DFT results

crystal & space group & functional & remark & E_form [eV atom⁻¹] \\
\hline
Sr4Zn2N2AsP & Pm & HSE06 & - & -0.86 \\
K2ZnSnSe4 & I-42m & AM05 & - & -0.86 \\
tetragonal intermetallic LaAu4In2 & No. 139 & PET-MAD-S 1.6 (machine-learned potential) & - & -0.53 \\
orthorhombic intermetallic Au5Al3 & No. 65 & PET-OMat-S (machine-learned potential) & doubtful: it relaxed to a cell whose proportions differ from the given one's by over 8% & -0.28 \\
HfSHCl & R3m & PET-OMAD-S (machine-learned potential) & doubtful: it includes the strain energy of another functional's geometry & -1.38 \\
LiBaYICl5 & P1 & r2SCAN & - & -2.47 \\
orthorhombic ruthenium palladium iridium silicide (RuPd3Ir2Si3) & No. 38 & r2SCAN & - & -0.51 \\
Ta6CoC3S6 & C2/m & MACE-MPA-0 (machine-learned potential) & - & -0.88 \\
Mo2Re2S7Se & P3m1 & rev-vdW-DF2 & - & -0.68 \\
InGa3Al3P7 & R3m & LDA & - & -0.47 \\
Ir3Rh5 & P4/mmm & SevenNet-l3i5 (machine-learned potential) & - & -0.01 \\
tetragonal barium copper fluoride (Ba2CuF6) & No. 139 & TPSS & doubtful: it includes the strain energy of another functional's geometry & -3.10 \\